DFT results

HfTaO$_{4}$ [P4/mmm] was studied in PBEsol (remark: doubtful), where its density of electronic states g(E) within roughly 0.4 eV on either side of the Fermi level equals 0.550 states/eV per atom.
Se incorporated on the Te sublattice (next to 2 Pt and 1 Zr) in ZrPtS$_{2}$Te$_{2}$ [Pm] (1-in-8 replacement) was studied in r2SCAN+rVV10, where its density of electronic states g(E) within roughly 0.4 eV on either side of the Fermi level equals 0.192 states/eV per atom.
a (010)-oriented MnP-type platinum silicide surface (5.5 Å slab) was studied in PBE, where its density of electronic states g(E) within roughly 0.4 eV on either side of the Fermi level equals 0.434 states/eV per atom.
Ga$_{2}$NP [P3m1] was studied in WC, where its density of electronic states g(E) within roughly 0.4 eV on either side of the Fermi level equals 0.080 states/eV per atom.
Within PBEsol, Au3Li [Pm-3m] (remark: doubtful) is found to have a density of electronic states g(E) within roughly 0.4 eV on either side of the Fermi level of 0.235 states/eV per atom.
Within PBE, In$_{2}$GaSb$_{3}$ [P3m1] (remark: doubtful) is found to have a density of electronic states g(E) within roughly 0.4 eV on either side of the Fermi level of 0.052 states/eV per atom.
SrCa [P4/mmm] was studied in r2SCAN, where its density of electronic states g(E) within roughly 0.4 eV on either side of the Fermi level equals 1.160 states/eV per atom.
Mn incorporated on the Co sublattice in CoNiB [Ima2] (25% Mn substitution) was studied in optB88-vdW, where its density of electronic states g(E) within roughly 0.4 eV on either side of the Fermi level equals 0.898 states/eV per atom, its spin polarization around the Fermi energy equals -17.70 %, its total spin moment m$_{s}$ of the cell equals 4.44 Bohr magnetons and its maximum local spin moment equals 2.645 Bohr magnetons.
Sb incorporated on the Se sublattice in MoReS$_{3}$Se [P3m1] (1-in-4 replacement) was studied in PBE+D3(BJ) (remark: doubtful: the cells may differ in a second way, such as a distortion that only some of them made, so their differences needn't come from the stated change), where its density of electronic states g(E) within roughly 0.4 eV on either side of the Fermi level equals 0.260 states/eV per atom.
A neutral Ti vacancy (site 1 of 3) in Ti3MoSi4 [Pmmm] (under -1.5% of biaxial strain in the (010) plane (on the ordered crystal's own axes), 32-atom cell) was studied in optB86b-vdW, where its density of electronic states g(E) within roughly 0.4 eV on either side of the Fermi level equals 0.603 states/eV per atom.
Within PBEsol, Cd substituting for Cu in CuZnAl4 [I422] (1 in 4) is found to have a density of electronic states g(E) within roughly 0.4 eV on either side of the Fermi level of 0.283 states/eV per atom.
Within PBE, InBP$_{2}$ [R3m] is found to have a density of electronic states g(E) within roughly 0.4 eV on either side of the Fermi level of 0.102 states/eV per atom.